[r2SCAN+rVV10] monoclinic AgLaSn2Te4 (space group P2/m): cell volume per atom = 31.8 A^3/atom
[r2SCAN+rVV10] trigonal Br6CsCuTc (space group P312): cell volume per atom = 34.5 A^3/atom
[r2SCAN+rVV10] hexagonal CsS3U (space group P63/mmc): cell volume per atom = 31.9 A^3/atom
[r²SCAN] orthorhombic ScZnZr2 (space group Immm): cell volume per atom = 21.3 A^3/atom
[r²SCAN] orthorhombic InSc14Zr (space group Amm2): cell volume per atom = 24.4 A^3/atom
[r2SCAN+rVV10] rhombohedral Cs4NpSc3Se8 (space group R-3m): cell volume per atom = 30.1 A^3/atom
[r²SCAN] orthorhombic Co2Ni5Rh (space group Pbam): cell volume per atom = 11.1 A^3/atom
[r²SCAN] orthorhombic CaCuNpSe3 (space group Cmcm): cell volume per atom = 24.4 A^3/atom
[r2SCAN+rVV10] monoclinic Cs2I6Li2Sn (space group C2/m): cell volume per atom = 44.1 A^3/atom
[r²SCAN] tetragonal Sn2Ta5V (space group P-4m2): cell volume per atom = 18.1 A^3/atom
[r²SCAN] tetragonal AgAs2LiRa (space group I-4m2): cell volume per atom = 23.7 A^3/atom
[r2SCAN+rVV10] RbCaGaTe3 (space group Cmcm): cell volume per atom = 35.3 A^3/atom
[r2SCAN+rVV10] tetragonal AuBr5Rb2 (space group I4mm): cell volume per atom = 34.3 A^3/atom
[r²SCAN] V2Pd8As (space group Immm): cell volume per atom = 15.2 A^3/atom
[r2SCAN+rVV10] monoclinic AcPr2Rb3Te6 (space group C2/m): cell volume per atom = 40.6 A^3/atom
[r²SCAN] rhombohedral O12Te3Tl2U (space group R-3m): cell volume per atom = 16.3 A^3/atom